1. m-zirconium dioxide, manganese at the zirconium position, charge -2, spin 5/2, about C1 symmetry, nucleus: Zr with 7 O at 1.97 to 2.33 Å, 3.85 Å from the atom with the most spin: HSE06 (remark: hardly checked against measurements for such a metal; the isotropic part lacks core polarization) Zr-91 spin-dipolar hyperfine constant A_dip (A∥ = A_iso + 2A_dip) -0.18 MHz
2. HZO [Pc], defect pair of a native oxygen interstitial and silicon at the hafnium position, polar orthorhombic phase, Hf and Zr in alternate (001) planes, charge +1, spin 1/2, about C1 symmetry, nucleus: Zr with 7 O at 2.03 to 2.31 Å, 2.91 Å from the atom with the most spin: r2SCAN on HSE06 geometries (remark: this charge is never the stable one; the isotropic part lacks core polarization; in a test radical the isotropic part was over 25% off the all-electron value) Zr-91 spin-dipolar hyperfine constant A_dip (A∥ = A_iso + 2A_dip) -1.74 MHz